Calculated properties

crystal  space group  theory  result
BaPtBiAs  Cmcm  r2SCAN+rVV10  ε″ (interband, 3 eV) 11; ε″ (interband, 5 eV) 7.3
SrIrIn3  Imma  r²SCAN  ε″ (interband, 0.5 eV) 31; ε″ (interband, 0.75 eV) 22; ε″ (interband, 1 eV) 21; ε″ (interband, 1.25 eV) 21; ε″ (interband, 1.5 eV) 19; ε″ (interband, 2 eV) 20
orthorhombic intermetallic Sr$_{2}$RhCu  Amm2, orthorhombic  r²SCAN  ε″ (interband, 0.5 eV) 52; ε″ (interband, 0.75 eV) 33; ε″ (interband, 1 eV) 23; ε″ (interband, 1.25 eV) 17; ε″ (interband, 1.5 eV) 16; ε″ (interband, 2 eV) 13
Sc2HfB6  P6/mmm  r²SCAN  ε″ (interband, 0.5 eV) 38; ε″ (interband, 0.75 eV) 12; ε″ (interband, 1 eV) 4.8; ε″ (interband, 1.25 eV) 2.4; ε″ (interband, 1.5 eV) 1.4; ε″ (interband, 2 eV) 5.6